CoNi2Si6 (space group Immm), (100) surface, 3.8 Å film by GGA-PBEsol -> mean distance to the nearest neighbour 2.287 Å, distance between the film's outermost nuclei 2.062 Å, shortest distance between two atoms 2.282 Å
ordered Ge0.5Si0.5C (space group #160), (11-20) slab, 4.7 Å thick film by GGA-PBEsol -> surface energy 1.96 J/m2
As2B3Sb (space group #8) by PBE0@PBE -> calculated widest gap near the Fermi level 2.140 eV, calculated gap between filled and empty levels 2.140 eV
H6NaP (space group #166) by PET-OMat-S (machine-learned potential) -> volume 9.0 Å³/atom
B4C4HgMg (space group #10), neutral B-site vacancy (site 2 of 2), 40-atom supercell, elemental reference states by GGA-PBE (remark: doubtful) -> formation energy 3.77 eV
Sr2CuO2I2 (space group I4/mmm), sheet, 2 layers by PBE+D3(BJ) -> work function 6.02 eV
SSeTeZn3 (space group #8), (010) slab, 4.1 Å thick film by HSE06@PBE -> calculated band gap 3.48 eV
CGe3Si4 (space group #6), S substituting for C (site 2 of 2), sublattice concentration 1/4 by r²SCAN (remark: doubtful: it includes the strain energy of another functional's geometry) -> substitution energy -1.19 eV